Calculated properties

When a Si atom (bonded to 3 Si at 2.31 to 2.38 Å; 0.0 Å from the defect's centre; 0.7 Å into the Si from the interface) at a Si dangling bond (backed by three Si, a centre of the Pb family) (charge -1; 0.7 Å into the Si from the interface) in a stack of SiO₂/Si(001) (model 3) is calculated with HSE06 ΔSCF (remark: atoms' shifts narrowly missed their lab check; one small model of the interface; the frozen core made Si's shifts 12% too large in test molecules), the change in the same atom's Si 2p binding energy on introducing the defect is -1.55 eV. When an adsorbate layer of SiH on Mo₅Si₃(110) with Si termination (surface cell area 1.01 nm²) is calculated with RPBE//rev-vdW-DF2 (remark: not checked against measurements), the E_f per adsorbate at 1.0 nm⁻² (average, referenced to SiH₄(g) and H₂(g)) is -0.20 eV, the E_f per adsorbate at 6.0 nm⁻² (average, referenced to SiH₄(g) and H₂(g)) is -0.21 eV, the E_f per adsorbate at 8.0 nm⁻² (average, referenced to SiH₄(g) and H₂(g)) is -0.13 eV, the E_f per adsorbate at 9.9 nm⁻² (average, referenced to SiH₄(g) and H₂(g)) is -0.01 eV, the E_f per adsorbate at 10.9 nm⁻² (average, referenced to SiH₄(g) and H₂(g)) is 0.03 eV and the E_f per adsorbate at 11.9 nm⁻² (average, referenced to SiH₄(g) and H₂(g)) is 0.11 eV. We ran DFT (r2SCAN) on the Ru_Cu–F_Cu defect pair in Cu (Fm3̄m, cubic) (108-site cell, d_pair = 2.26 Å, site-to-site distance 2.53 Å, 2 host neighbors in common) and found that its relaxation volume difference ΔΩ_rel (pair minus sum of isolated defects) is -0.4 Å^3, its largest displacement among the host lattice atoms is 0.12 Å, its net Bader charge of ruthenium is -0.08 e, its nearest Ru–Cu separation is 2.54 Å, its off-center displacement of Ru is 0.10 Å and its net Bader charge of fluorine is -0.74 e. When an adatom of Au on free-standing monolayer WS2 (2H) under 2% biaxial compression is calculated with rev-vdW-DF2 (remark: not checked against measurements), the binding energy of the free neutral atom to the sheet (positive if bound) is 0.82 eV.